Within r2SCAN meta-GGA, Al2Sc8Sn (space group C2/m) is found to have a largest spin moment within a sphere of 0.16 μB.
Within r2SCAN meta-GGA, MnPt6Ru (space group C2/m) is found to have a largest spin moment within a sphere of 4.02 μB.
Within r2SCAN meta-GGA, HfNbFeSi2 (space group C2/m) is found to have a largest spin moment within a sphere of 1.23 μB.
S3Ti2 (space group Cc) was studied in r2SCAN meta-GGA, where its largest spin moment within a sphere equals 0.30 μB, its mean spin splitting in the top 1 eV of filled states equals 0.028 eV, its mean spin splitting in the bottom 1 eV of empty states equals 0.030 eV and its best other order less best altermagnet equals 1.7 meV per magnetic atom.
Within r2SCAN+U, Mn2O9Sr3Zr (space group P-3m1) is found to have a largest spin moment within a sphere of 2.53 μB.
Within r2SCAN meta-GGA, O6PbPuRb2 (space group R-3m) is found to have a largest spin moment within a sphere of 1.24 μB.
Within r2SCAN+U+rVV10, C4H20MnN2O10S2 (space group P-1) is found to have a largest spin moment within a sphere of 4.29 μB.
CoGa3Sr2 (space group P6_3/mmc) was studied in r2SCAN meta-GGA, where its largest spin moment within a sphere equals 1.64 μB and its best other order less best altermagnet equals -1.4 meV per magnetic atom.
Within r2SCAN meta-GGA, AlFe7ZnZr3 (space group R3m) is found to have a largest spin moment within a sphere of 2.42 μB.
filled skutterudite EuGe12Pt4 was studied in r2SCAN meta-GGA, where its largest spin moment within a sphere equals 6.79 μB.
GaNbV2 (space group P4/mmm) was studied in r2SCAN meta-GGA, where its largest spin moment within a sphere equals 1.82 μB.
BaCoF5 (space group C2/m) was studied in r2SCAN+U, where its largest spin moment within a sphere equals 3.08 μB.
AuMnPtZn (space group I-4m2) was studied in r2SCAN meta-GGA, where its largest spin moment within a sphere equals 4.11 μB.
Within r2SCAN+U, Ba2FeLaO5 (space group P2_1/c) is found to have a largest spin moment within a sphere of 3.71 μB and a best other order less best altermagnet of -1.3 meV per magnetic atom.
GeTi2V (space group P4/mmm) was studied in r2SCAN meta-GGA, where its largest spin moment within a sphere equals 1.48 μB.
FeAl2TeO8 (space group Cmmm) was studied in r2SCAN+U, where its largest spin moment within a sphere equals 1.76 μB.
Within r2SCAN meta-GGA, Cr2C (space group P-31m) is found to have a largest spin moment within a sphere of 1.79 μB.
Within r2SCAN meta-GGA, C3Cr2Lu2 (space group C2/m) is found to have a largest spin moment within a sphere of 0.73 μB.
Within r2SCAN+U, LaCr2CmO6 (space group Pmc2_1) is found to have a largest spin moment within a sphere of 6.41 μB, a mean spin splitting in the top 1 eV of filled states of 0.022 eV, a mean spin splitting in the bottom 1 eV of empty states of 0.015 eV and a best other order less best altermagnet of 1.5 meV per magnetic atom.
Within r2SCAN meta-GGA, O4RuTi (space group Cmmm) is found to have a largest spin moment within a sphere of 1.05 μB.
Within r2SCAN meta-GGA, EuGdLiS3 (space group C2/m) is found to have a largest spin moment within a sphere of 6.97 μB.
Within r2SCAN+rVV10, NbSb5U3 (space group P6_3/mcm) is found to have a largest spin moment within a sphere of 2.54 μB and a best other order less best altermagnet of -22 meV per magnetic atom.
CoO5Ra3 (space group I4/mcm) was studied in r2SCAN+U, where its largest spin moment within a sphere equals 2.95 μB.
O4WY (space group C2) was studied in r2SCAN+U, where its largest spin moment within a sphere equals 0.83 μB.
Within r2SCAN meta-GGA, GaInTi6 (space group Pm-3) is found to have a largest spin moment within a sphere of 0.62 μB.
Co2Rh9Pt (space group P4/mmm) was studied in r2SCAN meta-GGA, where its largest spin moment within a sphere equals 2.27 μB.
FeRu3 (space group Pmm2) was studied in r2SCAN meta-GGA, where its largest spin moment within a sphere equals 2.80 μB.
CoHfSi2Zr (space group C2/m) was studied in r2SCAN meta-GGA, where its largest spin moment within a sphere equals 0.85 μB.
Fe2Ni9Sb (space group P4/mmm) was studied in r2SCAN meta-GGA, where its largest spin moment within a sphere equals 3.23 μB.
AgCaF6Fe (space group P4_2nm) was studied in r2SCAN+U, where its largest spin moment within a sphere equals 4.09 μB and its best other order less best altermagnet equals -0.9 meV per magnetic atom.
Cr2IrB2 (space group Cmcm) was studied in r2SCAN meta-GGA, where its largest spin moment within a sphere equals 2.25 μB and its best other order less best altermagnet equals -105 meV per magnetic atom.
Within r2SCAN meta-GGA, Zr2Co5ZnB2 (space group P4/mbm) is found to have a largest spin moment within a sphere of 0.71 μB, a mean spin splitting in the top 1 eV of filled states of 0.043 eV, a mean spin splitting in the bottom 1 eV of empty states of 0.038 eV, a largest spin polarisation of a current of 18 % and a best other order less best altermagnet of 0.5 meV per magnetic atom.